Within DFT (r2SCAN), P segregated at the Σ3 (111)[11̄0] symmetric tilt grain boundary in fcc Cu (0.66 nm² per solute atom) (remark: not checked against measurements) is found to have a surface binding energy of the solute relative to a substitutional site in bulk Cu, negative for binding, at the most stable site on either fracture surface of -1.04 eV.